{"compound": "the reaction CH3OH* → CH3* + OH* on Ru(10-15) precovered with 1.8 PhEt per nm²", "system": "1.69 nm² cell, PhEt: ethylbenzene", "method": "optB88-vdW//rev-vdW-DF2", "remark": "the same calculation in rev-vdW-DF2 missed its lab check on clean surfaces' barriers; the clean surface was searched harder than the layer; only an estimate, as no saddle converged; the clean surface's cell may differ in width", "coverage-induced shift of the transition-state energy from its clean-surface value, both relative to the gas phase [eV]": 0.59}
{"compound": "HCHO* → CH2* + O* on acac-precovered Ir(111) (3.1 acac/nm²)", "system": "1.61 nm² cell, acac: acetylacetonate", "method": "optB88-vdW//rev-vdW-DF2", "remark": "the same calculation in rev-vdW-DF2 missed its lab check on clean surfaces' barriers; the layer has a lower arrangement that the search missed; the barrier may be too high, as the path starts above the reactants' lowest state; the search may have missed a lower arrangement of the layer; the clean surface's cell may differ in width", "coverage-induced shift of the transition-state energy from its clean-surface value, both relative to the gas phase [eV]": 0.87}
{"compound": "the reaction CH3CH(CH3)OH* → CH3CH(CH3)O* + H* on Mo(110) precovered with 2.3 (EtCp) per nm²", "system": "1.75 nm² cell", "method": "optB88-vdW//rev-vdW-DF2", "remark": "the same calculation in rev-vdW-DF2 missed its lab check on clean surfaces' barriers; the clean surface's cell may differ in width", "coverage-induced shift of the transition-state energy from its clean-surface value, both relative to the gas phase [eV]": 0.34}
{"compound": "NH3* → NH2* + H* on Rh(211) already carrying 9.4 × 10¹⁴ NH/cm²", "system": "surface cell area 1.07 nm²", "method": "optB88-vdW//rev-vdW-DF2", "remark": "the same calculation in rev-vdW-DF2 missed its lab check on clean surfaces' barriers; it binds differently on the clean surface", "coverage-induced shift of the transition-state energy from its clean-surface value, both relative to the gas phase [eV]": 0.88}